{"compound": "ZrBr⁻ formation by electron attachment to gas-phase ZrClBr with loss of a neutral chlorine atom", "method": "PBE0-D3(BJ)//ωB97X-D3(BJ)", "remark": "not checked against measurements", "0 K thermochemical threshold energy [eV]": 4.27}
{"compound": "(Zn, Ge)-codoped w-AlN with Zn on 4.17% and Ge on 4.17% of cation sites", "system": "zero pressure, one Al44Zn2Ge2N48 SQS, single-domain state", "method": "GGA-PBEsol", "remark": "not checked against measurements", "C11 [GPa]": 370, "C12 [GPa]": 134, "C13 [GPa]": 105, "C33 [GPa]": 355, "C44 [GPa]": 107}
{"compound": "NbSi2", "space_group": "P6_222, No. 180", "system": "unsupported Ø 0.84 nm nanowire with [2-1-10] axial orientation, made, 18 atoms/cell, cell formula Nb6Si12", "method": "PBEsol on rescaled r2SCAN geometries", "remark": "partly reconstructed from the ideal cut", "density of states at the Fermi level [states/(eV atom)]": 0.390}
{"compound": "A-type La2O3", "system": "pair made of H in an interstitial position and interstitial O, ground-state configuration in each charge state", "method": "HSE", "remark": "not checked against measurements", "relaxation volume in charge state +1 with the Fermi level at the valence band maximum [Å³]": 20.6, "relaxation volume for q = +1, E_F at the CBM [Å³]": 21.5, "dΔE_f/dε for (001) in-plane biaxial strain (positive in tension), q = +1, ε_F = 0 at the VBM [meV/%]": -161, "strain derivative of the defect formation energy for uniaxial stress along [100] (tensile strain positive), charge state +1, E_F at the VBM, minimum over defect orientations [meV/%]": -46, "strain coefficient of the formation energy (tension positive) for uniaxial loading along [100] with free lateral relaxation, most positive over orientations, charge +1, Fermi level at E_V [meV/%]": 6}